Calculated properties

amorphous Al2O3 with 7.2 OH per nm², reaction OH* + BuNH2 → C4H10N* + H2O (BuNH2 = butylamine), 1.11 nm² cell | r²SCAN+rVV10 (remark: one patch of a glass that a learned potential made; the slab has a lower form) | q_Bader of the reacting Al atom at the transition state 2.58 e | q_Bader of the reacting O atom at the transition state -1.29 e | q_Bader of the reacting N atom at the transition state -1.42 e | q_Bader of the reacting H atom at the transition state 0.58 e